- fluorinated m-ZrO$_2$($\bar{1}$11) with 18.0 F/nm², reaction Zr* + F* + iPrOH(g) → Zr(OiPr)* + HF(g) at a top Zr atom (originally bonded to 6 F; already out on the surface, 6.4 Å from its lattice site), on a reconstructed surface, cell area 1.33 nm²: HSE06-D3(BJ)//r²SCAN+rVV10 (remark: not checked against measurements; includes a rearrangement of the surface; the surface has many rebuilt forms, and lower ones may exist; the surface is metastable, as it has a lower form) ligand uptake energy (negative = exothermic) 0.20 eV
- SnF$_4$(001) surface, reaction Sn(C2H5)3* + F* + Zn(C2H5)2(g) → Sn(C2H5)4* + ZnF(C2H5)(g) at a top Sn atom (originally bonded to 6 F), 1.65 nm² surface cell: RPBE//r²SCAN+rVV10 (remark: not checked against measurements; a ligand is more a radical than an anion; a state is an ion pair, not a neutral adsorbed molecule; a state may be metastable; its electronic state is in doubt) ligand uptake energy (negative = exothermic) 1.34 eV
- HfF$_4$($\bar{1}$11) surface, reaction HfH* + F* + SiH4(g) → HfH2* + SiH3F(g) at a top Hf atom (originally bonded to 6 F), 1.78 nm² surface cell: RPBE//r²SCAN+rVV10 (remark: not checked against measurements) ligand uptake energy (negative = exothermic) 1.06 eV
- bare MgO(100) surface, reaction MgCl2* + CH3CN(g) → MgCl2(CH3CN)* at a top Mg atom (originally bonded to 5 O), 1.41 nm² surface cell: RPBE//r²SCAN+rVV10 (remark: not checked against measurements; a state may be metastable) ligand uptake energy (negative = exothermic) 0.17 eV
- (0001) surface of fluorinated α-Al$_2$O$_3$, 10.2 F atoms/nm², reaction Al* + F* + Si(CH3)3(OCH3)(g) → Al(OCH3)* + SiF(CH3)3(g) at a top Al atom (originally bonded to 3 F and 3 O), on a reconstructed surface, cell area 1.37 nm²: RPBE//r²SCAN+rVV10 (remark: not checked against measurements; the surface has many rebuilt forms, and lower ones may exist) ligand uptake energy (negative = exothermic) -0.77 eV
- CoF2(110), reaction Co(acac)* + F* + Sn(acac)2(g) → Co(acac)2* + SnF(acac)(g) at a top Co atom (originally bonded to 5 F), 1.25 nm² cell: RPBE//r²SCAN+rVV10 (remark: not checked against measurements; crowded by its periodic images; its electronic state is in doubt) ligand uptake energy (negative = exothermic) 1.40 eV
- SrF$_2$(111) surface, reaction Sr(dmae)* + F* + Hdmae(g) → Sr(dmae)2* + HF(g) (dmae = 2-dimethylaminoethoxide) at a top Sr atom (originally bonded to 7 F), 1.29 nm² surface cell: r²SCAN+rVV10 (remark: not checked against measurements; crowded by its periodic images) ligand uptake energy (negative = exothermic) 0.32 eV
- LaCl$_3$(10$\bar{1}$0) surface, reaction La* + PEt3(g) → La(PEt3)* at a top La atom (originally bonded to 8 Cl), 1.96 nm² surface cell: HSE06-D3(BJ)//r²SCAN+rVV10 (remark: not checked against measurements) ligand uptake energy (negative = exothermic) -1.52 eV